DFT results

Calculations on triclinic VO(HPO4)·4H2O [P-1] with r2SCAN+U+rVV10 yield a H–O nearest-neighbor distance of 0.97 Å, a P–O nearest-neighbor distance of 1.52 Å and a V–O nearest-neighbor distance of 1.59 Å. With r²SCAN, we obtain for tetragonal Rh4NiCo3 [I4/mmm] a 3d-projected local density of states at the Fermi level per eV per cobalt atom of 0.85, a 3d-projected local density of states at the Fermi level per eV per nickel atom of 0.74 and a 4d-projected local density of states at the Fermi level per eV per rhodium atom of 0.71. With r²SCAN, we obtain for NiAs-type MnSb [P63/mmc] a λ at the reflectance dip of 580 nm and a reflectance at the local minimum of the reflection spectrum of 49 %. Calculations on triclinic Fe(C4H4N8)(SCN)2·2H2O [P-1] with r2SCAN+rVV10 yield a C44 of 51.5 GPa, a C55 of 28.3 GPa, a C66 of 15.0 GPa, a C14 of 5.7 GPa, a C15 of -7.0 GPa and a C16 of 7.6 GPa. With r2SCAN+rVV10, we obtain for trigonal Ga2GdCeI2 [P3m1] a per-atom electron population of the occupied Ce(5d) states of 2.0, a per-atom electron population of the occupied Ce(4f) states of 1.2, a centre of gravity of the occupied Ce 4f states with respect to the Fermi energy of -0.34 eV, a per-atom electron population of the occupied Gd(5d) states of 2.0, a per-atom electron population of the occupied Gd(4f) states of 7.0 and a centre of gravity of the occupied Gd 4f states with respect to the Fermi energy of -5.80 eV. With r²SCAN, we obtain for orthorhombic Ga6Mg2La [Immm] an imaginary dielectric function ε2 (interband only) at 3 eV of 23 and an imaginary dielectric function ε2 (interband only) at 5 eV of 5.4. With r2SCAN+rVV10, we obtain for triclinic Sn2InTlCl8 [P-1] an EFG Vzz (Sn) of -13.2 ×10²¹ V/m² and an asymmetry parameter η of the Sn EFG tensor of 0.53. With r²SCAN, we obtain for trigonal Li3HF2 [P3m1] a Li–F nearest-neighbor distance of 1.85 Å and a Li–H nearest-neighbor distance of 1.86 Å. With r2SCAN+U, we obtain for triclinic Mo2NpK3O10 [P-1] a formation energy from the elements of -2.43 eV atom⁻¹. Calculations on tetragonal PtRh4Ca2Sb3 [P-4m2] with r²SCAN yield a Fermi-level density of states g(EF) in the presence of SOC of 0.75 per eV per atom. With r²SCAN, we obtain for cubic IrV6As [Pm-3] a formation energy from the elements of -0.49 eV atom⁻¹. With r²SCAN, we obtain for cubic Mn6W6C [Fd-3m] an average partial charge on tungsten by Bader partitioning of 0.33 e, an average partial charge on manganese by Bader partitioning of -0.03 e and an average partial charge on carbon by Bader partitioning of -1.74 e.